Calculated properties

DFT (r2SCAN) run on Y7Al24NbO48 [P1] (remark: the magnetic order is undecided) finished: largest atomic moment = 1.07 μB, magnetisation = 0.03 T, lead of parallel spins over the best other order = 0.0 meV per magnetic atom
DFT (r2SCAN) run on FeSi2 [P4/mmm] (remark: the magnetic order is undecided) finished: largest atomic moment = 0.18 μB, magnetisation = 0.05 T, size of the spin polarisation at Fermi level = 73 %, lead of parallel spins over the best other order = 0.0 meV per magnetic atom
hybrid DFT (HSE06) run on Sr3Ir2O9 [R-3c] finished: largest atomic moment = 1.03 μB, magnetisation = 0.00 T, lead of parallel spins over the best other order = -43 meV per magnetic atom
HSEsol run on IrZn7Ge8As12P4 [P1] finished: largest atomic moment = 0.06 μB, magnetisation = 0.01 T
B3LYP run on Cd11Ti(CN2)12 [C2/m] (remark: the magnetic order is undecided) finished: largest atomic moment = 1.39 μB, magnetisation = 0.04 T
DFT (r2SCAN) run on Fe5Ni4 [I4/mmm] finished: largest atomic moment = 3.00 μB, magnetisation = 1.95 T, size of the spin polarisation at Fermi level = 34 %, lead of parallel spins over the best other order = 103 meV per magnetic atom
DFT (r2SCAN) run on ReBe16Sn15As32 [P-4] (remark: the magnetic order is undecided) finished: largest atomic moment = 0.55 μB, magnetisation = 0.01 T, lead of parallel spins over the best other order = -1 meV per magnetic atom
r2SCAN+rVV10 run on EuMg2Al2N4 [Cm] (remark: the magnetic order is undecided) finished: largest atomic moment = 6.73 μB, magnetisation = 0.75 T, size of the spin polarisation at Fermi level = 100 %, lead of parallel spins over the best other order = 4 meV per magnetic atom